Computed values

[r²SCAN ΔSCF] amorphous InGaZnO4 of low density (5.24 g/cm³), O atom (neighbours Zn at 2.07 Å (which has 4 O), Zn at 2.07 Å (4 O), In at 2.09 Å (4 O), In at 2.21 Å (5 O); 2.73 Å from the defect) at an O vacancy (charge +2; the missing O was bonded to 2 In, 1 Ga and 1 Zn; nearest metals Zn at 1.9 Å, Ga at 2.0 Å, In at 2.3 Å, In at 3.1 Å and In at 3.6 Å) (remark: not checked against measurements; a learned potential made the glass; includes a lasting rearrangement of the glass; without the cell's charged background, about 0.2 eV higher per unit of positive charge): EB(O 1s) − ⟨EB(O 1s, defect-free film)⟩ = -0.13 eV